Calculated properties

DFT-r2SCAN gives Ba3Y2O5Br2 (I4/mmm) an electron density of states mass of 0.65 m_e, an effective density of conduction states at 300 K of 1.3e+19 per cm³, a distance to the next conduction band of 0.24 eV, a hole mass of 1.7 m_e, a hole density of states mass of 4.1 m_e and an effective density of valence states at 300 K of 2.1e+20 per cm³.

r2SCAN+rVV10 gives InGaAs2 (I-42d) an electron density of states mass of 0.035 m_e, an effective density of conduction states at 300 K of 1.6e+17 per cm³, a distance to the next conduction band of 1.09 eV, a hole mass of 0.40 m_e, a hole density of states mass of 1.0 m_e and an effective density of valence states at 300 K of 2.6e+19 per cm³.

r2SCAN+rVV10 gives Cd4Te3Se (R3m) an electron density of states mass of 0.10 m_e, an effective density of conduction states at 300 K of 7.9e+17 per cm³, a distance to the next conduction band of 1.22 eV, a hole mass of 0.67 m_e, a hole density of states mass of 1.4 m_e and an effective density of valence states at 300 K of 4.1e+19 per cm³.

r2SCAN+rVV10 gives CsKZrS3 (C2/c) an electron density of states mass of 3.4 m_e, an effective density of conduction states at 300 K of 1.6e+20 per cm³, a distance to the next conduction band of 0.29 eV, a hole mass of 1.7 m_e, a hole density of states mass of 3.3 m_e and an effective density of valence states at 300 K of 1.5e+20 per cm³.

r2SCAN+rVV10 predicts that C10H12N2O3S (P-1) has an electron density of states mass of 7.5 m_e, an effective density of conduction states at 300 K of 5.2e+20 per cm³, a distance to the next conduction band of 0.09 eV, a hole mass of 14 m_e, a hole density of states mass of 12 m_e and an effective density of valence states at 300 K of 1.1e+21 per cm³.

r2SCAN+rVV10 gives Mo3Se2S4 (P-6m2) an electron density of states mass of 2.3 m_e, an effective density of conduction states at 300 K of 8.9e+19 per cm³, a distance to the next conduction band of 0.00 eV, a hole mass of 1.1 m_e, a hole density of states mass of 1.0 m_e and an effective density of valence states at 300 K of 2.6e+19 per cm³.

DFT-r2SCAN predicts that ZnSe (R3m) has an electron density of states mass of 0.13 m_e, an effective density of conduction states at 300 K of 1.2e+18 per cm³, a distance to the next conduction band of 0.90 eV, a hole mass of 0.95 m_e, a hole density of states mass of 1.5 m_e and an effective density of valence states at 300 K of 4.7e+19 per cm³. Measurements on ZnSe (zincblende, F-43m) find a hole mass of 0.6 m_e (300 K).

DFT-r2SCAN gives Cs2SnTe3O12 (R-3m) an electron density of states mass of 0.30 m_e, an effective density of conduction states at 300 K of 4.1e+18 per cm³, a distance to the next conduction band of 4.26 eV, a hole mass of 3.5 m_e, a hole density of states mass of 9.4 m_e and an effective density of valence states at 300 K of 7.2e+20 per cm³.